Computed values

a free-standing (-111) film of 5 cation layers cut from monoclinic (P21/c) HfO2 (with 3 H2O taken up on each face per 44 Å² cell) was studied in r2SCAN+rVV10 (remark: not checked against measurements), where its layer-resolved ECoN averaged over both slab faces, cation layer 1 from the surface equals 6.8, its layer-resolved ECoN averaged over both slab faces, cation layer 2 from the surface equals 6.8 and its layer-resolved ECoN averaged over both slab faces, cation layer 3 from the surface equals 6.8. Within r2SCAN+rVV10, a Pca2_1 ZrO2 (101) slab in vacuum (8 cation layers) (polar axis c, with 1 × (O²⁻ added on the positive face and O²⁻ taken off on the negative face) per 37 Å² cell) (remark: not checked against measurements) is found to have an effective coordination number (ECN) in cation layer 1, counting from the positively polarised face of 4.4, an effective coordination number (ECN) in cation layer 2, counting from the positively polarised face of 6.2, an effective coordination number (ECN) in cation layer 3, counting from the positively polarised face of 7.0, an effective coordination number (ECN) in cation layer 4, counting from the positively polarised face of 7.1, an effective coordination number (ECN) in cation layer 5, counting from the positively polarised face of 6.6 and an effective coordination number (ECN) in cation layer 6, counting from the positively polarised face of 6.5. Within r2SCAN+rVV10, a free-standing (001) slab of antipolar orthorhombic (Pbca) Hf0.5Zr0.5O2 with 4 cation layers (pristine surface, alternating planes of hafnium and zirconium, indexed using lattice parameters 10.0, 5.2 and 5.1 Å) (remark: not checked against measurements) is found to have a layer-resolved ECoN averaged over both slab faces, cation layer 1 from the surface of 5.0 and a layer-resolved ECoN averaged over both slab faces, cation layer 2 from the surface of 6.7. a (001)-oriented freestanding β-Ga2O3 (C2/m) film 4 cation layers thick (clean slab, indexed to a 12.2 × 3.0 × 5.8 Å bulk cell) was studied in r2SCAN+rVV10 (remark: not checked against measurements; it may have no barrier to the lower form; only metastable), where its eff. coordination no., cation layer 1 from the higher-vacuum-level side equals 4.1, its eff. coordination no., cation layer 2 from the higher-vacuum-level side equals 4.9, its eff. coordination no., cation layer 3 from the higher-vacuum-level side equals 4.9 and its eff. coordination no., cation layer 4 from the higher-vacuum-level side equals 4.0.